With HSE06, we obtain for Ba2Pt3O8 in R-3m a calculated band gap of 2.0 eV.